r²SCAN+SOC gives La3In4Ge (space group I4/mcm) (r2SCAN structure) an a-axis ρ₀λ figure of merit in the constant-mean-free-path approximation of 32.6 ×10⁻¹⁶ Ω m², a ρλ along the c axis at constant λ of 29.8 ×10⁻¹⁶ Ω m² and a resistivity-mean free path product ρλ in the constant-λ approximation (from the orientationally averaged conductivity) of 31.6 ×10⁻¹⁶ Ω m².

binary-encounter-Bethe (BEB) theory on Hartree-Fock orbitals with an ωB97M-V threshold gives gaseous Al(iPr)Cl2 (name: dichloro(isopropyl)aluminium) (remark: not checked against measurements) a peak value of the total electron ionisation cross-section Q$_{ion}$ of 16.7 Å² and an energy of the electron-impact ionisation cross-section maximum of 71 eV.

PBEsol + Boltzmann transport with a constant mean free path gives hexagonal close-packed Re (r2SCAN structure) (remark: not checked against measurements; the lattice has imaginary phonons at 295 K in one or more functionals) a three-axis average of the transverse orbital MR at a field-mean free path product of 100 T nm of 1.1 %, a three-axis average of the transverse orbital MR at a field-mean free path product of 1000 T nm of 27 %, an orbital contribution to the longitudinal magnetoresistance at Bλ = 100 T nm, averaged over x, y and z of 0.51 % and an orbital contribution to the longitudinal magnetoresistance at Bλ = 1000 T nm, averaged over x, y and z of 12 %.

PBEsol gives the 180° domain wall parallel to (11-20) in ZnS (wurtzite, P6_3mc) (the armchair inversion boundary) (remark: not checked against measurements) an E$_{DW}$ of 182.9 mJ/m², an energy barrier for domain-wall motion by one step, per unit area of 138.5 mJ/m² and a ΔP (across the wall) of 129.0 μC/cm².

r²SCAN+rVV10 predicts that the reaction Si-Si + HF → Si-F + H-Si of one molecule with one Si-Si bond in Si$_{52}$N$_{56}$H$_{16}$ model of Si-rich a-SiN:H with 13% hydrogen content (at one 2.6 Å bond picked for a low transition state, with the attacked Si bonded to 2 N and 2 Si, and the leaving Si to 1 N and 3 Si at angles of 109°, 112° and 126° to the bond) (remark: not checked against measurements; the glass is a bond-switching model) has an insertion energy of the intact molecule from the gas phase to a site beside the bond in the empty glass of -0.73 eV.

ωB97X-D3(BJ) gives the gas-phase reaction HfCp2Cl2 + Si(OH)2(OSiH3)2 → Hf(OSi(OH)(OSiH3)2)CpCl2 + CpH (second reactant: a molecular model of a geminal silanol; surface modeled: silica) a H-C distance (new bond, second product) of 1.11 angstrom and a Mayer bond order of the new H-C bond in the second product of 0.92.

LAK + Landauer transport predicts that an interstitial carbon impurity at the 61.9° asymmetrical (1 -5 5)/(-7 -1 1) boundary (Σ = 17) in CoSi$_2$ (fluorite structure) (site ranked 35 of 107 from the most stable by a learned potential, 0.99 solute atoms per nm²) (remark: the same calculation in r2SCAN missed its lab check on pure metals' clean boundaries; it moved off that site as it relaxed; may depend on the cell's size; may not be converged) has a RA_doped − RA_clean of 0.42 fΩ m², a specific resistance of 3.51 fΩ m², an average electron reflection coefficient, incident from the (1 -5 5) grain of 73.7 %, an average electron reflection coefficient, incident from the (-7 -1 1) grain of 73.3 % and a conductance per area from the Landauer formula of 0.2093 ×10¹⁵ S/m².

HSE06 on r²SCAN+rVV10 geometries gives wurtzite GaN with 33.3% Lu on the cation sublattice ((0001) film at +1% biaxial strain, one quasi-random Ga32Lu16N48 cell) (remark: this method missed its lab check) a calculated VBM–CBM gap (counting any defect levels) of 3.07 eV.

scalar-relativistic r²SCAN gives a neutral Ga atom interacting with a neutral Se atom in vacuum (lowest electronic state found, positive if the Se end is positive) a permanent dipole moment (PDM) at R = 2 Å of -2.33 D.

a collision-limit estimate on r²SCAN-D4//PBE0-D3(BJ) predicts that the gas-phase reaction HfH4 → HfH3 + H (remark: not checked against measurements) has a log10(k∞,max/s⁻¹) at 200 °C of -18.3, a log10(k∞,max/s⁻¹) at 300 °C of -12.1 and a log10(k∞,max/s⁻¹) at 400 °C of -7.7.

HSE06 gives Lu$_6$MoSb$_2$ (space group P-62m, hexagonal) (r2SCAN structure) (remark: without dispersion, so weakly bound layers or chains may lie too far apart) an a-axis ρ₀λ figure of merit in the constant-mean-free-path approximation of 111 ×10⁻¹⁶ Ω m², a ρλ along the c axis at constant λ of 266 ×10⁻¹⁶ Ω m² and a resistivity-mean free path product ρλ in the constant-λ approximation (from the orientationally averaged conductivity) of 138 ×10⁻¹⁶ Ω m².

RPBE-D3//r²SCAN+rVV10 gives TiCl$_4$ adsorbate on a clean InP(110) substrate (coverage 0.68 per nm², intact) (remark: the same calculation in r2SCAN+rVV10 missed its lab check) an adsorption energy (negative if bound) of -1.02 eV.

PW6B95-D3(BJ)//ωB97X-D3(BJ) predicts that the reactant complex of the gas-phase protolysis Zn(C2H5)2 + CH3OH → Zn(C2H5)(CH3O) + C2H6 (singlet) (remark: not checked against measurements) has a H$_{rel}$ (298 K, separated reactants as zero) of -26.8 kJ/mol.

ωB97X-D3(BJ) predicts that the transition state of the gas-phase oxidative addition Rh(acac)(cod) + SiH2Cl2 → RhH(SiHCl2)(acac)(cod) (singlet path; acac: acetylacetonate, cod: 1,5-cyclooctadiene) has an unsigned imaginary frequency ν$_i$ of 69 1/cm and a net Hirshfeld charge on the first reactant moiety of 0.09 e.

r2SCAN gives N_O in amorphous In-Ga oxide (In:Ga = 1:1) (at an O site originally bonded to Ga at 1.88 Å, Ga at 1.93 Å, In at 2.17 Å) (remark: a learned potential made the glass; not checked against measurements, and a related check on crystals missed; the RPA puts such levels lower in energy; one site in one model) a (1+/1−) transition level below the conduction band of 0.51 eV.

r2SCAN gives the 12 non-hydroxyl O atoms (those within 4 Å of the defect) at interstitial H (charge +1; as a hydroxyl; nearest metals Zn at 2.3 Å, In at 2.6 Å, In at 2.6 Å, Zn at 2.6 Å and In at 2.9 Å) in a-In-Zn-O (cation ratio In:Zn = 2:1) (remark: not checked against measurements; a learned potential made the glass; without the cell's charged background, about 0.2 eV higher per unit of positive charge) an average initial-state O 1s core-level binding energy shift relative to the same atoms in the defect-free structure of 0.03 eV.

r²SCAN ΔSCF predicts that V$_{\mathrm{O}}$ in zincite (ZnO) (charge +2, atom: O with 4 Zn at 1.90 to 2.01 Å, 3.2 Å from the defect) (remark: such values missed their lab check) has an E$_B$(O 1s) − E$_B$(O 1s, perfect crystal) of 0.99 eV, an initial-state contribution to the O 1s core-level shift relative to the perfect crystal of 1.03 eV and a core-hole screening component of the oxygen 1s XPS chemical shift vs. the defect-free crystal of -0.04 eV.

r²SCAN + Landauer transport predicts that the S-doped Σ5 (001) twist grain boundary of bcc Mo (interstitial, 1.01 solute atoms per nm²) (remark: this method missed its lab check on pure metals' clean boundaries; may not be converged) has a RA_doped − RA_clean of 0.070 fΩ m², a specific resistance of 1.19 fΩ m², a mean probability of electron backscattering at the interface of 59.5 % and a conductance per area from the Landauer formula of 0.5007 ×10¹⁵ S/m².

PBEsol predicts that [1-210] symmetric tilt grain boundary with (30-32) boundary plane in hcp Zr (remark: the same calculation in r2SCAN missed its lab check; a lower structure may exist; may depend on the cell's size) has a specific grain boundary energy of 0.466 J m⁻².

DD-r²SCAN gives N$_{\mathrm{Si}}$ in beta-Si$_3$N$_4$ (in its lowest form at each charge) (remark: the supercell may bias an open shell's anisotropy; not checked against measurements) a lowest eigenvalue of the elastic dipole tensor in charge state 0 (positive for lattice expansion) of -17.6 eV, an intermediate principal elastic dipole component, charge 0 (sign convention: positive = expansive) of -13.0 eV and a highest principal component of the elastic dipole tensor, P$_{max}$ (charge state 0, positive for expansion of the host) of 2.7 eV.

ωB97X-D3(BJ) predicts that H + ScBr$_3$ → HBr + ScBr$_2$ (abstraction, gas phase) has a ΔS‡(298 K, 1 bar) relative to separated reactants on the doublet surface of -69.0 J/(mol K) and a zero-point energy correction to the activation enthalpy from separated reactants (doublet pathway) of 13.6 kJ/mol.

PBE0-D4//rev-vdW-DF2 predicts that solid Zn2(C10H24N3O)2(Et)2 (C10H24N3O has SMILES CN(C)CC([O-])(CN(C)C)CN(C)C) (molecular crystal, space group P-1, 1 formula unit per primitive cell) (remark: the same calculation in rev-vdW-DF2 missed its lab check on differences between like compounds; melting and decomposition are ignored; this method overstates metal-organics' vapor pressures, on average over tenfold) has a log10 vapour pressure (Pa) at 25 °C of -2.4, a log10 vapour pressure (Pa) at 100 °C of 1.7, a log10 vapour pressure (Pa) at 150 °C of 3.7, a log10 vapour pressure (Pa) at 200 °C of 5.3 and a sublimation point at 1 Torr of 382 K.

r²SCAN+rVV10 predicts that Mo/Pt(100) (single adatom) (remark: this method missed its lab check on barriers; the adatom is metastable, as it's lower once it enters or rearranges the surface) has a lowest-barrier direction's hop activation energy of 1.795 eV and an exchange diffusion barrier with a surface atom of 0.210 eV.

harmonic transition-state theory on rev-vdW-DF2 predicts that the reaction Ir(EtCp)(cod)* → Ir(cyclo[C(CHCH3)CHCHCHCH])(cod)* + H* on Ir(111) precovered with 7.4 O per nm² (1.61 nm² cell, cod: 1,5-cyclooctadiene) (remark: this method missed its lab check on clean surfaces' barriers; includes a transfer of charge that depends on the cell, and is probably overstated; may be too fast, as any rise to the separated fragments isn't counted) has a log10(k$_f$/s⁻¹) at 200 °C of 0.3, a log10(k$_f$/s⁻¹) at 300 °C of 2.5 and a log10(k$_f$/s⁻¹) at 400 °C of 4.0.